| Crystal | Case | Functional | Remark | Result |
|---|---|---|---|---|
| c-BN | manganese dopant on a boron site, charge 0, spin 2, about D2d symmetry, nucleus: N with 4 B at 1.56 to 1.58 Å, 3.01 Å from the atom with the most spin, mean of 12 alike | PBEsol on HSE06 geometries | the ground state is unsure | isotropic ¹⁴N hfcc 0.32 MHz; nitrogen-14 anisotropic hyperfine parameter (A∥ − a)/2 0.20 MHz; ¹⁴N quadrupole coupling constant e²qQ/h 0.27 MHz; ∫(ρ↑ − ρ↓) dV over the atom's Voronoi cell 0.005 electrons |
| AlN | complex formed by a zirconium dopant on an aluminum site and a nitrogen self-interstitial, charge +1, spin 1/2, about C1 symmetry, nucleus: N with 4 Al at 1.86 to 1.91 Å, 2.79 Å from the atom with the most spin | HSE06 | - | isotropic ¹⁴N hfcc 6.42 MHz; nitrogen-14 anisotropic hyperfine parameter (A∥ − a)/2 1.73 MHz; ¹⁴N quadrupole coupling constant e²qQ/h -0.45 MHz; EFG asymmetry parameter η 0.79; ∫(ρ↑ − ρ↓) dV over the atom's Voronoi cell 0.031 electrons; l = 0 projected spin population in the atom's PAW sphere 0.003 electrons |